Formula & Space group & System & Method & Remark & Electronic DOS in a window of about ±0.4 eV centered on the Fermi energy [states/eV per atom] \\
\hline
SrLaRh2N2 & P-4m2 & P substituting for N, 1 in 8 & HSE06 & - & 0.299 \\
InNiSb & F-43m & - & optB88-vdW & doubtful & 0.363 \\
A15 Mo$_3$Sn & Pm$\bar{3}$n & substitutional Al on the Sn site (Al$_{\mathrm{Sn}}$), sublattice concentration 1/8 & r2SCAN+rVV10+SOC & - & 0.539 \\
ScZn$_2$Ge & P4/mmm & neutral Zn-on-Sc antisite defect (Zn$_{\mathrm{Sc}}$), cell size N$_{atoms}$ = 32 & r2SCAN+rVV10 & - & 0.301 \\